DFT results

formula; case; functional; remark; ΔE_vac relative to the adsorbate-free surface [eV]
dehydrated amorphous SiO2 surface exposing strained silicon atoms and bearing 1.4 free OH groups per square nanometer; intact adsorbed MeOH, surface concentration Γ = 0.69 nm⁻²; r²SCAN on r²SCAN+rVV10 geometries; "one small patch, and a learned potential made the glass; the surface is metastable, as it has a lower form"; -0.86